PdAu2Al6(001) surface [Immm, No. 71], thickness t = 6.3 Å by PBEsol (remark: doubtful) → electronic density of states near the Fermi level (within about 0.2 eV) 0.454 states/eV per atom
La4MoSeS2Te8 [Cm] by rev-vdW-DF2 → volume per atom 29.4 Å3/atom
TaH2 [Fm-3m], (111) surface, 5.2 Å film by PBEsol → electronic density of states near the Fermi level (within about 0.2 eV) 0.552 states/eV per atom
TaPd2 [Immm, No. 71], Ga-on-Pd substitution, sublattice concentration 1/18 by r2SCAN → substitution energy 0.12 eV
Pb5SnS6(110) surface [P2/m, No. 10], thickness t = 10.8 Å by r2SCAN → VBM depth below vacuum 4.73 eV
FeTi2O5 [Cmcm, No. 63], P-on-O substitution (next to 1 Fe and 3 Ti), sublattice concentration 1/30 by PBEsol → total spin magnetic moment of the cell 25 Bohr magnetons, largest atomic spin magnetic moment 3.483 Bohr magnetons
LaYPd5Ga2 [P4/mmm, No. 123] by r2SCAN+rVV10+SOC → electronic density of states near the Fermi level (within about 0.4 eV) 0.474 states/eV per atom
Sc2In3AlN6 [Pmm2, No. 25] by PBEsol → computed largest gap near EF 0.932 eV, computed energy separation between the highest filled and lowest empty states 0.932 eV
LaCoC [P42/mmc], neutral La vacancy, 24-atom cell, from the pure elements by LDA (remark: doubtful: it includes the strain energy of another functional's geometry) → energy of formation 5.57 eV
In4AlN5(010) surface [Cm, No. 8], thickness t = 3.4 Å by HISS (remark: doubtful: the cells may differ in a second way, such as a distortion that only some of them made, so their differences needn't come from the stated change) → computed direct gap Eg,dir 2.542 eV
ScNbGe(001) surface [I4/mmm, No. 139], thickness t = 14.8 Å by HSE06 → E_vac − EF 2.87 eV
TaIrSi [Pnma, No. 62], neutral Si vacancy defect, 24-atom supercell by r2SCAN → electronic density of states near the Fermi level (within about 0.4 eV) 0.462 states/eV per atom
HfTa2N [P4/nmm, No. 129] by PBEsol → c33 360.5 GPa, c44 86.97 GPa, ν_VRH 0.340, aggregate compressional wave velocity VP 4.657 km/s, transverse acoustic velocity vT in polycrystalline form 2.294 km/s, Debye temperature ΘD from the average sound velocity 312.2 K
HfTa5Ag2 [P-4m2, No. 115] by r2SCAN → electronic density of states near the Fermi level (within about 0.4 eV) 0.959 states/eV per atom, energy of mixing ΔE_mix (reference states: Ta3Ag and Hf3Ag, both in space group Pm-3n) -5.350 meV per atom
MgLa2Y(100) surface [C2/m, No. 12], thickness t = 5.2 Å by HISS (remark: doubtful: it includes the strain energy of another functional's geometry) → E_surf 0.79 J m-2
CdCrF6 [R-3, No. 148] by mTASK → largest atomic spin magnetic moment 2.138 Bohr magnetons
Pd2AgCu9Sn4 [Pm, No. 6] by r2SCAN → length of lattice vector a 4.762 Å, unit cell dimension b 4.389 Å, lattice parameter c 11.33 Å
Sn4PSe3(100) surface [I4/mmm, No. 139], thickness t = 11.6 Å by HISS → computed Eg 0.00 eV
Co3Ag [Pmmn, No. 59] by PBEsol → bulk modulus B 180 GPa
ScNbO4 [C2/c], (010) surface, 10.5 Å film by vdW-DF2 (remark: doubtful: the cells may differ in a second way, such as a distortion that only some of them made, so their differences needn't come from the stated change) → VBM depth below vacuum 6.77 eV
In2NAs [Pmc21], (110) surface, 10.1 Å film by r2SCAN+SOC → VBM depth below vacuum 5.18 eV
YScN2 [Pmmm, No. 47], neutral Y vacancy defect (site 1 of 2), vs. pure elements, 24 atoms/cell by PBEsol (remark: doubtful) → energy of formation 9.06 eV
Ag4Ga4TeSSe6 [P1, No. 1] by r2SCAN (remark: doubtful: the cell and its end members may not have kept one structure) → energy of mixing ΔE_mix (reference states: Ag2Ga2SSe3 and Ag2Ga2TeSe3, both in space group P1) -18.10 meV per atom
CsRbNa2S2 [P4mm], neutral S vacancy (site 1 of 2), 48-atom cell, from the pure elements by r2SCAN+D4 → energy of formation 4.84 eV
Ta2WMo8(100) surface [C2/m, No. 12], thickness t = 15.5 Å by r2SCAN → electronic density of states near the Fermi level (within about 0.2 eV) 0.665 states/eV per atom
In2PAs(100) surface [Pmn21, No. 31], thickness t = 6.3 Å by LDA (remark: doubtful: it includes the strain energy of another functional's geometry) → E_surf 0.76 J m-2
YbCeSe3(110) surface [Cmcm, No. 63], thickness t = 15.2 Å by MS0 (remark: doubtful: it includes the strain energy of another functional's geometry) → E_surf 0.76 J m-2
W2B [I4/mcm], Pb substituting for W, 25% Pb by LDA → electronic density of states near the Fermi level (within about 0.4 eV) 0.479 states/eV per atom
V4SnC2Se [P-6m2, No. 187], Si-on-C substitution, sublattice concentration 1/8 by r2SCAN → length of lattice vector a 3.201 Å, lattice parameter c 11.98 Å, average nearest-neighbor distance at the 6-coordinate dopant site 2.344 Å, volume change per atom 3.483 %
CaMgIn(100) surface [P4/nmm, No. 129], thickness t = 13.4 Å by r2SCAN+SOC (remark: doubtful) → electronic density of states near the Fermi level (within about 0.2 eV) 0.475 states/eV per atom
Al2BP3(100) surface [Imm2, No. 44], thickness t = 9.0 Å by mTASK → E_vac − E_CBM 4.08 eV
YAgSSe [P21, No. 4], Cl-on-Se substitution, sublattice concentration 1/8 by r2SCAN → substitution energy 0.56 eV